{"compound": "non-crystalline In–Ga–Zn oxide with [In]:[Ga]:[Zn] = 2:1:2", "system": "In atom (neighbours O at 2.07, 2.14, 2.15, 2.16 and 2.22 Å; nearest metal Ga at 2.93 Å; 5.01 Å from the defect) at an O vacancy (charge +1; the missing O was bonded to 3 In and 1 Zn; nearest metals In at 2.0 Å, Zn at 2.1 Å, In at 2.2 Å, In at 2.6 Å and Zn at 3.6 Å)", "method": "HSE06 on r2SCAN geometries", "remark": "a learned potential made the glass; this form is never the stable one in HSE06", "atomic s spin population ρ_s in the PAW sphere [electrons]": 0.002, "n_p↑ − n_p↓ within the atomic PAW sphere [electrons]": 0.000, "atomic d spin population ρ_d within the PAW radius [electrons]": 0.000}
{"compound": "SiO2(101) (α-cristobalite, 4.9 single silanols/nm²)", "system": "band of the rock of CH3 bonded to N (mixed with the antisymmetric deformation of CH3 bonded to N; the highest in wavenumber of 3 such; 2 modes per cell) at the reacting site before the step O-Hf(C5H5)(NMe2)2* → O-HfH(C5H5)(NMe2)* + MeN=CH2 (earlier: HfCp(NMe2)3 binds at O-H and loses NMe2 as HNMe2), 1.6 nm² supercell", "method": "rev-vdW-DF2", "remark": "such values missed their lab check in r2SCAN+rVV10", "harmonic band position averaged over modes with intensities as weights [cm^-1]": 1239}
{"compound": "fourth transition state in the aqueous cleavage of the Si-N bond of Si(NH2)F2-NH2 (a cluster model of silicon nitride) by HF with H3O⁺", "system": "3 further explicit waters, etchant at 1 mol/L, its parts already together, associative path; at this point: H transfer", "method": "B3LYP-D4/C-PCM", "Si-N bond distance (bond to the leaving group) [Å]": 1.939, "imag. freq. (abs. value) [cm^-1]": 303}
{"compound": "clean Mo(110) surface", "system": "reaction [C4H10N]* + MoCl5 → Cl* + [C4H10N]MoCl4* at a full inhibitor layer of butylamine (bound by BuNH2 → C4H10N* + ½ H2; 5.9 per nm²), less one molecule per cell,, A = 1.54 nm², P = 10 Pa", "method": "transition-state theory on r2SCAN+rVV10", "remark": "not checked against measurements; from a constrained structure, not a true saddle; the adsorbed precursor is ionized, so this holds only at about one per cell; the top may be a constrained point on the way into the layer; with estimated vibrations", "k_B T² d ln k/dT for the reaction from the adsorbed state at 400 °C [eV]": 0.43, "log10(A / s⁻¹) for the reaction from the adsorbed state at 400 °C": 12.2, "log10 of the forward rate constant from the adsorbed state (s⁻¹) at 400 °C": 9.0}
{"compound": "non-crystalline In–Ga–Zn oxide with [In]:[Ga]:[Zn] = 3:1:1", "system": "O atom (bonded to 2 In, 1 Ga and 1 Zn; 3.42 Å from the defect) at an O vacancy holding one H (charge +1; as H on metal; the missing O was bonded to 1 In and 3 Zn; nearest metals Zn at 2.0 Å, Zn at 2.1 Å, Zn at 2.4 Å, In at 2.5 Å and In at 3.0 Å)", "method": "DFT (r2SCAN)", "remark": "not checked against measurements; a learned potential made the glass; without the cell's charged background, about 0.2 eV higher per unit of positive charge; with the core hole its sign may differ", "initial-state O 1s core-level shift (CLS) from the mean O binding energy in the defect-free film [eV]": -0.13, "initial-state oxygen 1s core-electron binding energy minus that of the same atom without the defect [eV]": -0.07}
{"compound": "gas-phase dissociative electron attachment e⁻ + GaMe2(iPr) → GaMe(iPr)⁻ + CH3", "method": "ωB97M-V//ωB97X-D3(BJ)", "remark": "not checked against measurements", "thermodynamic threshold (T = 0 K) [eV]": 2.15}
{"compound": "diamond-cubic Ge", "space_group": "No. 227", "system": "P–Al complex (P_Ge–Al_Ge), at the measured lattice, charge 0, atom: P with 3 Ge at 2.40 to 2.41 Å and 1 Al at 2.41 Å, part of the defect", "method": "r2SCAN ΔSCF", "remark": "such values missed their lab check, which had only other elements; one k-point can split like atoms by about 0.3 eV", "P 2p core-level binding energy shift relative to substitutional P on the Ge site in charge state +1 [eV]": -0.52, "P 2p initial-state CLS vs. P_Ge (q = +1) [eV]": -0.63, "final-state contribution to the P 2p core-level shift relative to P on the Ge site in charge state +1 [eV]": 0.11}
{"compound": "bond-breaking step RuO3* → RuO2* + O* on silicon-precovered ruthenium (0001), 15.7 Si nm⁻²", "system": "1.02 nm² surface supercell", "method": "r2SCAN+rVV10//rev-vdW-DF2", "remark": "the same calculation in rev-vdW-DF2 missed its lab check on clean surfaces' barriers; the barrier may be far too high, as the path may not begin at the reactant's lowest pose; the layer is metastable; only an estimate, as no saddle converged", "reverse reaction barrier with respect to separately adsorbed products [eV]": 1.59, "E_a,app (from the gas-phase reactant) [eV]": -6.81, "ΔE_TS relative to the clean surface (gas-phase reference for both) [eV]": -1.58}